Simulation summary

[PET-OMAD-S (machine-learned potential)] Ag3Cu [P4/nmm]: Hill shear modulus = 37.78 GPa, modulus of elasticity (Hill average) = 102.8 GPa, elastic constant C11 = 173.7 GPa, elastic constant C12 = 80.69 GPa, elastic constant C13 = 113.4 GPa, elastic constant C33 = 139.8 GPa
[MACE-MPA-0 (machine-learned potential)] Au2CuAg3In8 [P1]: Hill shear modulus = 12.59 GPa, modulus of elasticity (Hill average) = 35.05 GPa, maximum phonon frequency at Γ (simulation cell) = 144.6 1/cm, excess enthalpy over a mechanical mixture of C2/m AuAg2In4 and C2/m AuCu2In4 = 7.253 meV per atom, Hill-averaged Poisson ratio = 0.391, aggregate compressional wave velocity V_P = 2.826 km s⁻¹
[GGA-PBEsol] Au2InAlTe4 [I-42m]: Hill shear modulus = 16.37 GPa, modulus of elasticity (Hill average) = 44.53 GPa, elastic constant C11 = 66.26 GPa, elastic constant C12 = 46.56 GPa, elastic constant C13 = 46.63 GPa, elastic constant C33 = 65.95 GPa
[PET-MAD-S 1.6+D3(BJ) (machine-learned potential)] Mg2Cd3Se2Te3 [Imm2]: Hill shear modulus = 13.72 GPa, modulus of elasticity (Hill average) = 37.11 GPa, Hill-averaged Poisson ratio = 0.352, aggregate compressional wave velocity V_P = 3.497 km s⁻¹, isotropic aggregate V_S = 1.670 km s⁻¹, θ_D from elastic constants = 177.5 K
[EAM (force field)] Ag5Pd3Al [Imm2]: Hill shear modulus = 37.65 GPa, modulus of elasticity (Hill average) = 103.0 GPa, maximum phonon frequency at Γ (simulation cell) = 254.2 1/cm, excess enthalpy over a mechanical mixture of I4/mmm Pd8Al and I4/mmm Ag8Al = 55.13 meV per atom, Hill-averaged Poisson ratio = 0.368, aggregate compressional wave velocity V_P = 4.208 km s⁻¹
[MACE-MPA-0 (machine-learned potential)] Sr2CaAs2O8 [R-3m]: Hill shear modulus = 34.10 GPa, modulus of elasticity (Hill average) = 90.62 GPa, elastic constant C11 = 132.5 GPa, elastic constant C12 = 54.92 GPa, elastic constant C13 = 58.71 GPa, elastic constant C33 = 198.7 GPa
[PET-OMAD-S (machine-learned potential)] HgGaSbTe [R3m]: Hill shear modulus = 18.43 GPa, modulus of elasticity (Hill average) = 48.40 GPa, elastic constant C11 = 67.95 GPa, elastic constant C12 = 27.16 GPa, elastic constant C13 = 29.13 GPa, elastic constant C33 = 84.28 GPa
[r²SCAN] K3H2F [P-3m1]: Hill shear modulus = 13.25 GPa, modulus of elasticity (Hill average) = 32.50 GPa, elastic constant C11 = 36.93 GPa, elastic constant C12 = 10.06 GPa, elastic constant C13 = 12.55 GPa, elastic constant C33 = 34.25 GPa
[r²SCAN] Ca3PClBr2 [P4/mmm]: Hill shear modulus = 27.75 GPa, modulus of elasticity (Hill average) = 68.00 GPa, elastic constant C11 = 98.89 GPa, elastic constant C12 = 14.55 GPa, elastic constant C13 = 12.67 GPa, elastic constant C33 = 93.80 GPa
[MACE-MPA-0 (machine-learned potential)] Ba2ZrTaO6 [Fm-3m]: Hill shear modulus = 75.04 GPa, modulus of elasticity (Hill average) = 192.5 GPa, elastic constant C11 = 268.6 GPa, elastic constant C12 = 86.73 GPa, elastic constant C44 = 65.98 GPa, Hill-averaged Poisson ratio = 0.282
[MACE-MPA-0 (machine-learned potential)] Ta2Ti3WMo10 [Pmmm]: Hill shear modulus = 81.33 GPa, modulus of elasticity (Hill average) = 219.7 GPa, maximum phonon frequency at Γ (simulation cell) = 258.6 1/cm, excess enthalpy over a mechanical mixture of P42/mmc TaW2Mo5 and P42/mmc TaTi2Mo5 = -22.94 meV per atom, Hill-averaged Poisson ratio = 0.351, aggregate compressional wave velocity V_P = 5.777 km s⁻¹
[PET-MAD-S 1.6 (machine-learned potential)] Pb2HgSnTe3Se [Pm]: Hill shear modulus = 13.06 GPa, modulus of elasticity (Hill average) = 32.97 GPa, maximum phonon frequency at Γ (simulation cell) = 144.4 1/cm, Hill-averaged Poisson ratio = 0.262, aggregate compressional wave velocity V_P = 2.342 km s⁻¹, isotropic aggregate V_S = 1.330 km s⁻¹
[r²SCAN] Zn2Cd2S3Se [Pmm2]: Hill shear modulus = 23.70 GPa, modulus of elasticity (Hill average) = 63.54 GPa, Hill-averaged Poisson ratio = 0.341, aggregate compressional wave velocity V_P = 4.523 km s⁻¹, isotropic aggregate V_S = 2.224 km s⁻¹, θ_D from elastic constants = 261.5 K
[EAM (force field)] FeCo2Pd2Pt [Cm]: Hill shear modulus = 60.58 GPa, modulus of elasticity (Hill average) = 164.9 GPa, maximum phonon frequency at Γ (simulation cell) = 276.3 1/cm, Hill-averaged Poisson ratio = 0.361, aggregate compressional wave velocity V_P = 4.755 km s⁻¹, isotropic aggregate V_S = 2.217 km s⁻¹
[PET-OMAD-S (machine-learned potential)] MgHg4STe4 [I-4m2]: Hill shear modulus = 10.92 GPa, modulus of elasticity (Hill average) = 30.15 GPa, elastic constant C11 = 63.78 GPa, elastic constant C12 = 26.46 GPa, elastic constant C13 = 37.08 GPa, elastic constant C33 = 48.84 GPa
[PET-OMat-S (machine-learned potential)] Ag7Sn3 [C2/m]: Hill shear modulus = 14.44 GPa, modulus of elasticity (Hill average) = 40.56 GPa, Hill-averaged Poisson ratio = 0.404, aggregate compressional wave velocity V_P = 3.119 km s⁻¹, isotropic aggregate V_S = 1.250 km s⁻¹, θ_D from elastic constants = 155.4 K